Computed values

[RPBE//rev-vdW-DF2] H2O* + O* → 2 OH* reaction on iridium (211) predosed to 9.1 O per nm², in-plane cell area 1.09 nm² (remark: the layer has a lower arrangement that the search missed; the layer rearranges into a higher form than its reference, and a lower one may exist; the search may have missed a lower arrangement of the layer): ΔETS relative to the clean surface (gas-phase reference for both) = 1.81 eV
[optB88-vdW//rev-vdW-DF2] reaction Co(iPr-amd)2* → Co(CH3CH(CH2)NC(CH3)NCH(CH3)CH3)(iPr-amd)* + H* on Co/Si-terminated CoSi(100) precovered with 2.6 CH3 per nm², 1.56 nm² cell, iPr-amd: N,N'-diisopropylacetamidinate (remark: the same calculation in rev-vdW-DF2 missed its lab check on clean surfaces' barriers; the clean surface was searched harder than the layer): ΔETS relative to the clean surface (gas-phase reference for both) = 1.51 eV